crystal & system & method & remark & mean shift in Ga 2p core-electron binding energy (ΔCEBE) across 7 sites where the atom is gallium, measured from that element's average in the defect-free film [eV] & lowest shift in Ga 2p core-electron binding energy (ΔCEBE) among 7 gallium sites, measured from the gallium mean in the defect-free film [eV] & Ga 2p core-level binding energy shift relative to the Ga average in the defect-free film (maximum over 7 sites where the atom is Ga) [eV] \\
\hline
a-InGaZnO4 (low density, 5.24 g/cc) & metal atom (of those within 4 Å) whose 1s level changes most at an O vacancy (charge +2) & LAK ΔSCF on r²SCAN geometries & not checked against measurements; a learned potential made the glass; without the cell's charged background, about 0.2 eV higher per unit of positive charge; some sites include a lasting rearrangement of the glass & 0.63 & -0.57 & 1.60 \\